r2SCAN gives a (110)-oriented antiperovskite SnCa₃O surface (top layer half a plane of Ca, then CaSnO) (remark: The ionisation energy lies outside the usual range, so it may be wrong) a shift of the outer Ca atoms toward the vacuum, relative to the slab midplane of -0.38 Å.
r2SCAN predicts that the (101) surface of Ti2Si in I4/mcm (ending in Ti over Si) has an isotropic surface stress f (tensile positive) of 2.0 N/m.
r2SCAN predicts that a (001)-oriented NbTa₂C₃ surface in Immm (top layer half a plane of NbC, then TaC) has a shift of the outer Nb atoms toward the vacuum, relative to the slab midplane of -0.27 Å and a shift of the outer C atoms toward the vacuum, relative to the slab midplane of -0.07 Å.
HSE06 gives the Li vacancy in Li₂HfO₃ (lithium hafnate) in C2/c (at (0, 0.92, 0.25) on a 4e lattice site) (remark: further charges may be stable) a (3+/2+) thermodynamic transition level above the valence band edge of 0.53 eV, a (3+/2+) thermodynamic transition level below the conduction band edge of 5.49 eV, a (2+/1-) thermodynamic transition level above the valence band edge of 0.75 eV and a (2+/1-) thermodynamic transition level below the conduction band edge of 5.26 eV.